DFT results

r2SCAN+rVV10 gives a free-standing (011) film of 8 cation layers cut from monoclinic (P21/c) Hf0.5Zr0.5O2 (Hf and Zr in alternate planes, with 3 NH3 taken up on each face per 38 Å² cell) (remark: not checked against measurements; sensitive to the arrangement of H) a mean bond length of OH bound to 1 cation (at the face with the higher vacuum level) of 2.12 Å and a mean Bader charge of OH bound to 1 cation (at the face with the higher vacuum level) of -0.73 e.